DFT results

According to GGA-PBEsol, a CsClF$_{2}$(100) slab in C2/m (film 12.5 angstroms in thickness) has an ionisation energy of 6.9 eV.
According to v2-sregTM, a neutral strontium vacancy (V$_{Sr}$) (14-fold site) in Sr$_{3}$Ga$_{8}$ in P-1 (44 atoms/cell) has a N(E) within ~0.4 eV of E$_{F}$ of 0.411 states/eV per atom.
According to r2SCAN+SOC, a Hf$_{6}$CuZn$_{5}$(001) slab in Immm (film 20.7 angstroms in thickness) has a work function Φ of 4.4 eV.
According to r²SCAN, a neutral silicon-on-palladium antisite defect (Si$_{Pd}$) in CoPdSi in P4/nmm (24 atoms/cell) has a mean radial shift ⟨Δr⟩ of the defect's first neighbours (negative if inward) of 0.037 Å and a maximum host-atom displacement Δr$_{max}$ of 0.241 Å.